Task: estimate the PBEsol on HSE06 geometries result for the vacancy-vacancy pair (v_Zn–v_O) in InGaZnO4 in No. 10 (Ga and Zn ordered in rows, charge +1, spin 1/2, on the O site with 2 Ga and 2 Zn at a mean 1.99 Å, about C1 symmetry, nucleus: Zn with 4 O at 1.96 to 2.03 Å, 4.41 Å from the atom with the most spin) (remark: the isotropic part lacks core polarization).
Answer: isotropic ⁶⁷Zn hyperfine coupling a -4.30 MHz and axial ⁶⁷Zn hyperfine coupling b (A∥ = a + 2b) 1.09 MHz

Q: What does r²SCAN on HSE06 geometries give for As on O's site in wurtzite ZnO in P63mc (charge 0, spin 1/2, about Cs symmetry, nucleus: Zn with 3 O at 1.95 to 1.97 Å and 1 As at 2.33 Å, 2.33 Å from the atom with the most spin, mean of 2 alike) (remark: the isotropic part lacks core polarization)?
A: The isotropic ⁶⁷Zn hyperfine coupling a is 6.98 MHz and the axial ⁶⁷Zn hyperfine coupling b (A∥ = a + 2b) is 4.78 MHz.